1. LiZnNiF6 (space group P4_2nm): r²SCAN+U saturation magnetic polarisation J_s 0.12 T
2. Ni2PdPt (space group P4/mmm): r2SCAN meta-GGA saturation magnetic polarisation J_s 0.56 T, spin polarization ratio at the Fermi level -71 %
3. Ra2La4CuPtO10 (space group Cmmm): r²SCAN+U saturation magnetic polarisation J_s 0.041 T
4. Li3Mg2UO6 (space group C2/m): r²SCAN+U saturation magnetic polarisation J_s 0.094 T
5. Nb3Cr2Mn7 (space group R-3m): r2SCAN meta-GGA saturation magnetic polarisation J_s 0.57 T, spin polarization ratio at the Fermi level 61 %
6. Co2Ni13 (space group P-1): r2SCAN meta-GGA saturation magnetic polarisation J_s 0.97 T, spin polarization ratio at the Fermi level -72 %
7. Sc5Ga2Bi (space group I4/mcm): r2SCAN meta-GGA saturation magnetic polarisation J_s 0.13 T, spin polarization ratio at the Fermi level 71 %
8. Rb2YbCuCl6 (space group Fm-3m): r²SCAN+rVV10 saturation magnetic polarisation J_s 0.045 T, spin polarization ratio at the Fermi level -100 %
9. CsTcH2F8 (space group P-1): r2SCAN meta-GGA saturation magnetic polarisation J_s 0.13 T
10. RbMgCrF6 (space group Imma): r²SCAN+U saturation magnetic polarisation J_s 0.26 T
11. Sc2VInC (space group P4/mmm): r2SCAN meta-GGA saturation magnetic polarisation J_s 0.25 T, spin polarization ratio at the Fermi level 20 %
12. CrCo2Ru (space group P4/mmm): r2SCAN meta-GGA saturation magnetic polarisation J_s 0.38 T, spin polarization ratio at the Fermi level -61 %
13. La4FeAg (space group C2/c): r2SCAN meta-GGA saturation magnetic polarisation J_s 0.057 T, spin polarization ratio at the Fermi level 2 %
14. SrCeO2Br (space group Cmc2_1): r²SCAN+U saturation magnetic polarisation J_s 0.10 T
15. Sc2Mn3Co (space group Cmcm): r2SCAN meta-GGA saturation magnetic polarisation J_s 0.30 T, spin polarization ratio at the Fermi level -15 %
16. EuUBr6 (space group C2/c): r²SCAN+rVV10 saturation magnetic polarisation J_s 0.090 T, spin polarization ratio at the Fermi level 28 %
17. Ca12AgZn6 (space group Im-3): r2SCAN meta-GGA saturation magnetic polarisation J_s 0.00 T
18. Tl3CrNp2Te6 (space group C2/m): r²SCAN+rVV10 saturation magnetic polarisation J_s 0.32 T, spin polarization ratio at the Fermi level 96 %
19. calcium ferrate(IV) (space group Imma): r²SCAN+U saturation magnetic polarisation J_s 0.87 T, spin polarization ratio at the Fermi level 100 %
20. ScTi2O5 (space group Cc): r²SCAN+U saturation magnetic polarisation J_s 0.13 T
21. AgCrOF4 (space group P-1): r²SCAN+U saturation magnetic polarisation J_s 0.13 T, spin polarization ratio at the Fermi level 100 %
22. CaY3Zn2 (space group P4/mmm): r2SCAN meta-GGA saturation magnetic polarisation J_s 0.082 T, spin polarization ratio at the Fermi level 22 %
23. Nb2VMn5B2 (space group P4/mbm): r2SCAN meta-GGA saturation magnetic polarisation J_s 0.59 T, spin polarization ratio at the Fermi level -9 %
24. BaCoCr2O8 (space group C2/m): r²SCAN+U saturation magnetic polarisation J_s 0.19 T
25. Ba4AuZn (space group P4/mmm): r²SCAN+rVV10 saturation magnetic polarisation J_s 0.029 T, spin polarization ratio at the Fermi level 0.0 %
26. Ta4Ni4Ir5 (space group I4/m): r2SCAN meta-GGA saturation magnetic polarisation J_s 0.086 T, spin polarization ratio at the Fermi level -1 %
27. Hg2TcF5 (space group C2/m): r²SCAN+rVV10 saturation magnetic polarisation J_s 0.27 T, spin polarization ratio at the Fermi level 37 %
28. KNiAu3(CN)6 (space group P312): r2SCAN meta-GGA saturation magnetic polarisation J_s 0.076 T
29. MnP4O11 (space group P2_1/c): r²SCAN+U saturation magnetic polarisation J_s 0.27 T
30. Sr2NiRuO6 (space group I4/m): r²SCAN+U saturation magnetic polarisation J_s 0.39 T, spin polarization ratio at the Fermi level 100 %
31. Mg2ScUO6 (space group R3): r²SCAN+U saturation magnetic polarisation J_s 0.098 T
32. NaTl2TiI6 (space group P1): r²SCAN+U+rVV10 saturation magnetic polarisation J_s 0.030 T